Calculated properties

The (100) surface of TiNi2Al5 (space group I4/mmm) (5.9 Å film) was studied in DFT-HSE06, where its N(E) within ~0.2 eV of E_F equals 0.279 states/eV per atom.

The (100) surface plane of Ag7Al (space group I4/mmm, tetragonal) (10.1 Å slab) was studied in DFT-PBEsol (remark: doubtful), where its N(E) within ~0.2 eV of E_F equals 0.346 states/eV per atom.

A slab model of the (110) surface of Sc4RhGa3 (thickness ~9 Å, Al replacing the outermost Ga atoms) was studied in DFT-r2SCAN, where its N(E) within ~0.2 eV of E_F equals 0.630 states/eV per atom.

Within DFT-PBEsol, the (10-10) surface plane of Mo2CrRuN4 (space group P-3m1, trigonal) (4.9 Å slab) is found to have a N(E) within ~0.2 eV of E_F of 0.708 states/eV per atom.

PdNiSn2 (space group P-3m1, trigonal) was studied in optB86b-vdW, where its N(E) within ~0.2 eV of E_F equals 0.510 states/eV per atom and its ⟨v_F⟩ equals 7.274 10⁵ m/s.

A slab model of the (10-11) surface of AgCu2Sn4 (about 7 Å thick, orientation given in the ordered crystal's axes, with indium in place of the outermost tin) was studied in DFT-PBEsol (remark: doubtful), where its N(E) within ~0.2 eV of E_F equals 0.535 states/eV per atom.

Within DFT-PBEsol, the (010) surface of Rh5Sn (space group C2/m) (3.9 Å film) is found to have a N(E) within ~0.2 eV of E_F of 2.027 states/eV per atom.

Within MVS, a slab model of the (10-10) surface of Ni2InGa2 (about 11 Å thick, orientation given in the ordered crystal's axes, with lead in place of the outermost gallium) is found to have a N(E) within ~0.2 eV of E_F of 0.515 states/eV per atom.